Computed values

When a (110) slab of InN (about 8 Å thick, with Sc for the outermost In) is calculated with GGA-PBEsol, the E_vac − E_CBM is 3.6 eV.

When a (110)-oriented surface of H4NBr (space group P-43m) (11.2 Å film) is calculated with PBE0@PBE, the E_vac − E_CBM is 1.2 eV.

When a freestanding sheet of GeBi2Te4 (space group R-3m) (2 layers) is calculated with LDA, the E_vac − E_CBM is 4.5 eV.

We ran HSE06@PBE on a (110)-oriented surface of MgSrSe2 (space group P4/mmm) (8.9 Å film) and found that its E_vac − E_CBM is 3.3 eV.

We ran PBE+D4 on a freestanding sheet of Bi4SSe3Te2 (space group C2/m) (2 layers) and found that its E_vac − E_CBM is 4.6 eV.

We ran HSE on a (11-20)-oriented surface of AlScYN3 (space group P3m1) (8.0 Å film) and found that its E_vac − E_CBM is 2.0 eV.

When a freestanding sheet of SnGeSb4Te8 (space group P2/m) (2 layers) is calculated with LDA, the E_vac − E_CBM is 4.5 eV.

We ran HSE on a (010)-oriented surface of TiGeO4 (space group Cmmm) (6.4 Å film) and found that its E_vac − E_CBM is 5.6 eV.

We ran GGA-PBE on a (11-20)-oriented surface of WZ AlAs (6.1 Å film) and found that its E_vac − E_CBM is 4.4 eV. In experiments on AlAs (zincblende, F-43m), the electron affinity is 3.5 eV (298 K).

We ran HSE on a (110)-oriented surface of AlSb (space group F-43m) (13.1 Å film) and found that its E_vac − E_CBM is 4.0 eV. Measurements on the (110) surface of AlSb (F-43m) find an electron affinity of 3.65 eV (single crystal, (110) face, photoelectric threshold minus gap).

When a freestanding sheet of SnSSe (space group C2/m) (1 layer) is calculated with r²SCAN+D3(BJ), the E_vac − E_CBM is 5.2 eV.

We ran HSE06@PBE on a freestanding sheet of CdI2-type SnSe2 (1 layer) and found that its E_vac − E_CBM is 5.0 eV. In the lab, SnSe2 (P-3m1) shows an electron affinity of 5.18 eV (n-type).

We ran GGA-PBEsol on a (11-20)-oriented surface of hexagonal-diamond Ge (space group P6_3/mmc) (4.0 Å film, hydrogen-capped) and found that its E_vac − E_CBM is 2.7 eV.

We ran HSEsol on a (010) slab of CaF2 (about 7 Å thick, with H for the outermost F) and found that its E_vac − E_CBM is 0.9 eV.

We ran GGA-PBE on a (010)-oriented surface of Ga3As2Sb (space group Imm2) (18.5 Å film) and found that its E_vac − E_CBM is 4.0 eV.

When a (110)-oriented surface of AgBa2Sb (space group Fm-3m) (11.6 Å film) is calculated with GGA-PBEsol, the E_vac − E_CBM is 2.7 eV.